DFT results

Q: What does GGA-PBEsol give for a tetragonal ZnTe(100) slab (space group P4_2/mnm) (11.1 Å thin film)?
A: The IP is 5.27 eV.
Measurements on ZnTe (F-43m) find an ionisation energy of 5.79 eV.